ZnEt2 adsorbed on β-Si3N4(10-10) with 4.5 NH2 and 4.5 NH per nm², coverage 0.76 per nm², intact
functional: r²SCAN+rVV10
shortest bond from adsorbate Zn to surface N: 2.16 Å
largest Δr(Zn–C) upon adsorption: 0.058 Å

amorphous In-Ga oxide (In:Ga = 2:1), Ga atom (bonded to 4 O; 2.82 Å from the defect) at interstitial H (charge +1; as a hydroxyl; nearest metals In at 2.5 Å, Ga at 2.6 Å, In at 2.6 Å, Ga at 2.8 Å and In at 2.8 Å)
functional: r²SCAN
remark: such values missed their lab check; a learned potential made the glass
⁷¹Ga quadrupolar coupling constant C_Q: 14.0 MHz
asymmetry η$_{Q}$ of the quadrupole coupling tensor: 0.62

gaseous RhF4, name: rhodium tetrafluoride
functional: binary-encounter-Bethe (BEB) theory on G0W0 levels//ωB97X-D3(BJ)
remark: not checked against measurements
k$_{iz}$ (Maxwellian, T$_{e}$ = 2 eV): 3.1e-17 m³/s
k$_{iz}$ (Maxwellian, T$_{e}$ = 3 eV): 4.9e-16 m³/s
k$_{iz}$ (Maxwellian, T$_{e}$ = 5 eV): 5.4e-15 m³/s
k$_{iz}$ (Maxwellian, T$_{e}$ = 10 eV): 4.1e-14 m³/s

reaction N2H4* → 2 NH2* on Mo(110) precovered with 1.1 PhMe per nm², surface cell area 1.75 nm²
functional: harmonic transition-state theory on rev-vdW-DF2
remark: this method missed its lab check on clean surfaces' barriers
log10(k$_{1}$/s⁻¹), forward step, T = 200 °C: 11.3
log10(k$_{1}$/s⁻¹), forward step, T = 300 °C: 11.7
log10(k$_{1}$/s⁻¹), forward step, T = 400 °C: 12.0
log10 of the reverse rate constant in s⁻¹ at 300 °C, per site at unit coverages: -12.8

hydroxylated monoclinic HfO$_{2}$ ($\bar{1}$11) facet with 2.3 terminal OH and 2.3 μ-OH groups per nm², Cu atom (in C5H12CuSi; bonded to 2 C, and to 2 O of the surface) of the adsorbed product of the step O-H* + Cu(hfac)(vtms) → O-Cu(vtms)* + Hhfac (vtms = vinyltrimethylsilane), adsorbate coverage of 0.76 per nm²
functional: r²SCAN ΔSCF on r²SCAN+rVV10 geometries
remark: not checked against measurements; the product may have lower forms; less sure for a transition metal in a compound
core-level Cu 2p3/2 binding-energy shift (relative to Cu bonded to 2 O and 2 C in gaseous Cu(hfac)(vtms)): -1.19 eV
initial-state part of the Cu 2p3/2 shift (relative to Cu bonded to 2 O and 2 C in gaseous Cu(hfac)(vtms)): -0.25 eV
final-state (screening) part of the Cu 2p3/2 shift (relative to Cu bonded to 2 O and 2 C in gaseous Cu(hfac)(vtms)): -0.94 eV

4H-SiC (P63mc), Cl on C's site next to Ga on Si's site, 4H polytype, charge -1, spin 1/2, on the hexagonal site of C and the hexagonal site of Si, about C1 symmetry
functional: DD-PBE0 on HSE06 geometries
spin population summed over all C atoms: 0.32 electrons
spin population summed over all Cl atoms: 0.02 electrons
spin population summed over all Ga atoms: 0.00 electrons
spin population summed over all Si atoms: 0.66 electrons

N-terminated ε-TaN(10$\bar{1}$1) surface with one N atom of its top plane replaced by Hf, Hf shifts off the site during geometry optimization
functional: RPBE on rescaled rev-vdW-DF2 geometries
remark: the same calculation in rev-vdW-DF2 missed its lab check on pure metals
Hf-for-N substitution energy vs. solid Hf (Hf source) and NH$_{3}$(g) less 3/2 H$_{2}$ (N sink): 2.59 eV

c-Si, Ge–Pt defect pair (Ge$_\text{Si}$–Pt$_\text{Si}$), total magnetization (μB): 1 for q = +1, 0 for q = 0
functional: r²SCAN
remark: the spin is unsure; the pair isn't bound at some charges; such values missed their lab check
emission bandwidth at 0 K for hole capture by a center of charge 0: 0.09 eV

elementary step Ti(CH$_{3}$)Cl$_{2}$* → TiCl$_{2}$* + CH$_{3}$* on TiN(100) with mixed N/Ti termination
functional: r²SCAN+rVV10//rev-vdW-DF2
remark: this method puts whole depositions too far uphill
reaction energy with each species adsorbed separately: 0.56 eV

the reaction Si3H8* → SiH3SiH2SiH2* + H* on Si-terminated C54-TiSi2(111) precovered with 3.9 (Cp) per nm², 1.82 nm² cell
functional: r²SCAN+rVV10//rev-vdW-DF2
remark: the same calculation in rev-vdW-DF2 missed its lab check on clean surfaces' barriers; it may split as it lands; the layer has a lower arrangement that the search missed; the barrier may be too high, as the path starts above the reactants' lowest state; the barrier may be too low, as DFT didn't follow the whole path
forward activation barrier from the adsorbed reactant: 1.81 eV

complex formation equilibrium [Rh(H$_{2}$O)$_{6}$]³⁺ + C$_{3}$H$_{2}$O$_{4}$²⁻ ⇄ [Rh(C$_{3}$H$_{2}$O$_{4}$)(H$_{2}$O)$_{4}$]⁺ + 2 H$_{2}$O in aqueous medium, ligand, in any protonation state: malonate
functional: LC-ωPBE-D3(BJ)/SMD//B3LYP-D4 with no outer waters
remark: the same calculation in ωB97M-V/SMD missed its lab check; the method's mean absolute error on like measurements is 10.4 log units
log10 of the complex formation constant at 25 °C: 28.7

amorphous Ga-Zn-O with Ga:Zn = 1:2, Zn atom (bonded to 4 O at 1.91 to 2.26 Å), pristine, quenched model 5
functional: r²SCAN
remark: such values missed their lab check; a learned potential made the glass
⁶⁷Zn NQCC (C_Q): 33.1 MHz
asymmetry η$_{Q}$ of the quadrupole coupling tensor: 0.47

pristine iridium (111) substrate, N atom (in C2H6N; bonded to 2 C, and to 2 Ir of the surface) of the adsorbed product of the step Ti(NMe2)3* → Ti(NMe2)2* + NMe2* (earlier: Ti(NMe2)4 dissociates at its bond to NMe2), adsorbate coverage of 0.98 per nm²
functional: r²SCAN+rVV10
remark: the product may have lower forms
N-C bond distance: 1.47 Å
shortest adsorbate–surface N–Ir distance: 2.11 Å
N-Ir bond length to surface (max): 2.19 Å
perpendicular height above the outermost heavy atom of the adsorbate-free substrate: 1.8 Å

P63mc 4H-SiC with 6.25% Cd occupancy of the Si sublattice (3.0×10²¹ cm⁻³), dopants: neutral and periodic, site: hexagonal, neighbors: 4 C, lattice: undoped r2SCAN, site symmetry: 3m, SOC: off
functional: TASK on r²SCAN geometries
remark: not checked against measurements; another form is close in energy, and other methods may prefer it; one dopant per cell can't show mixed charge states
number of free carriers per dopant atom in the host bands: 0.00

hydroxylated rutile SnO2(110), with 4.7 terminal OH and 4.7 bridging OH per nm², reaction O-SnI3* + H2O → O-SnI2(OH)* + HI (co-reactant's ligand exchange; following O-H* + SnI4 → O-SnI3* + HI; the grafted Sn is bonded to one O and one OH of the surface), 1.29 nm² supercell
functional: transition-state theory on rev-vdW-DF2//r²SCAN+rVV10
remark: r2SCAN+rVV10 missed its lab check on barriers; sensitive to the slab's thickness; the products lie above the transition state; the saddle may be that of another motion
base-10 logarithm of the forward reaction rate constant (s⁻¹) from the adsorbed complex at 300 °C: 4.8
base-10 logarithm of the forward reaction rate constant (s⁻¹) from the adsorbed complex at 400 °C: 6.2

aqueous oxidation of the Si-Si bond of SiH-Si at a corner of a ten-atom cage cut from silicon and capped with H, as on a (111) face (a cluster model of silicon) by H2O2 with F⁻, 3 extra explicit H2O, preassociated etchant at 1 mol/L, multistep oxidation
functional: PBE0-D3(BJ)/SMD//B3LYP-D4
remark: this method missed its lab check
largest free energy barrier at 25 °C measured from the reactants or any preceding minimum: 94.5 kJ mol⁻¹
per-bond log10 TST rate (rate in s⁻¹) for 1 M preassociated etchant at T = 25 °C: -3.8

amorphous In-Ga oxide (In:Ga = 1:1), O vacancy holding two H (charge +2)
functional: r²SCAN
remark: not checked against measurements; a learned potential made the glass; without the cell's charged background, about 0.2 eV higher per unit of positive charge; with the core hole its sign may differ; some sites aren't minima in HSE06
average over 8 defect sites of the mean initial-state O 1s core-level binding-energy shift of non-hydroxyl O atoms within 4 Å of the defect, relative to the same atoms without the defect: 0.18 eV
initial-state O 1s core-electron binding energy shift (ΔCEBE) from the same atoms in the defect-free host, averaged over non-hydroxyl O within 4 Å of the defect, minimum of 8 sites sampled: 0.13 eV
initial-state O 1s BE shift (avg. over non-OH O within 4 Å of the defect vs. same atoms without it, max. of 8 sites): 0.29 eV

reaction Cu(dmap)2(g) + [AlI3]2(g) + 3 H2(g) → CuAl2(s) + Hdmap(g) + CH3N(CH3)CH2C(CH3)O(g) + 6 HI(g), Hdmap: 1-dimethylamino-2-propanol, dmap: 1-dimethylamino-2-propoxide
functional: optB88-vdW//rev-vdW-DF2
remark: this method missed its lab check, putting depositions too far uphill
electronic energy change of the reaction, ΔE: 5.97 eV
Gibbs reaction energy at 200 °C, all gases at 1 bar each: 3.19 eV
Gibbs reaction energy at 300 °C, all gases at 1 bar each: 2.67 eV
Gibbs reaction energy at 400 °C, all gases at 1 bar each: 2.16 eV

N2 adsorbed on Al-terminated D023-ZrAl3(110)
functional: r²SCAN+rVV10//rev-vdW-DF2
remark: the same calculation in rev-vdW-DF2 missed its lab check on binding energies
Gibbs adsorption energy within the harmonic approximation at 200 °C and 10 Pa: 0.57 eV
Gibbs adsorption energy within the harmonic approximation at 300 °C and 10 Pa: 0.82 eV
Gibbs adsorption energy within the harmonic approximation at 400 °C and 10 Pa: 1.07 eV

amorphous In-Ga-O with In:Ga = 1:2, O atom (neighbours Ga at 1.88 Å (which has 5 O), In at 2.06 Å (6 O), In at 2.17 Å (6 O); 3.12 Å from the defect) at an O vacancy (charge 0; the missing O was bonded to 3 Ga; nearest metals Ga at 1.5 Å, Ga at 1.5 Å, Ga at 2.4 Å, Ga at 3.0 Å and Ga at 3.0 Å), spectrum broadened by 1 eV, photon energies calibrated using the experimental ZnO peak
functional: LAK with a full core hole on r²SCAN geometries
remark: not checked against measurements; a learned potential made the glass
O K-edge XAS peak cross-section (1st of 5 peaks): 0.77 Mb
σ$_{peak}$ (O K-edge, 2nd of 5 peaks): 0.86 Mb
O K-edge XANES intensity at the top of peak 3 of 5 (as a cross section): 0.76 Mb
cross section at the 4th of 5 maxima in the O K-edge XANES: 0.57 Mb
cross section at the 5th of 5 maxima in the O K-edge XANES: 0.52 Mb

amorphous phase of GeSe, one N2 molecule, at the minimum-energy site of one simulation cell, centre 2.22 Å from the closest atom of the guest-free glass, closest contact N···Ge = 2.95 Å
functional: PBE0-D3(BJ) on r²SCAN+rVV10 geometries
remark: not checked against measurements; a learned potential made the glass; bonds of the glass change
E(host + dissolved gas) − E(host) − E(free gas): 0.18 eV

wurtzite GaN (P6$_{3}$mc, hexagonal), B–Be defect pair (B$_\text{Ga}$–Be$_\text{i}$), charge +2, Cs symmetry, local vibrational mode: the highest of 13, mainly a stretch of N-B
functional: PBEsol at r²SCAN's lattice
harmonic vibrational frequency: 1117 1/cm

BPSG with an atomic ratio B:P:Si = 3:2:14 (modeled as Si$_{28}$B$_{6}$P$_{4}$O$_{75}$), reaction P-O + HCl → P-Cl + H-O of one molecule with one P-O bond, averaged over 3 representative bonds
functional: r²SCAN+rVV10
remark: this method missed its lab check on reaction energies; the glass is a bond-switching model
ΔE$_{rxn}$ (vs. free molecule + empty glass, negative = favourable): 0.54 eV

InF$_{3}$(01$\bar{1}$2) surface, ligand transfer F* + HCl → Cl* + HF, which hands Cl to a top In atom (originally bonded to 6 F), 1.17 nm² surface cell
functional: RPBE//r²SCAN+rVV10
remark: not checked against measurements
energy of the most stable bound state found, relative to the separated reactants: -0.91 eV
ΔE (most strongly bound state found → separated products): 0.70 eV